Q: What does hybrid DFT (HSE06) give for a (1 1 0) slab of RuPtNi2Al2 in P4mm (5.9 Å slab) (remark: doubtful: it includes the strain energy of another functional's geometry)?
A: The surface formation energy is 1.98 J m⁻².

Q: What does hybrid DFT (HSE06) give for a (1 0 0) slab of Rh3Pt in I4/mmm (5.7 Å slab) (remark: doubtful: it includes the strain energy of another functional's geometry)?
A: The surface formation energy is 2.45 J m⁻².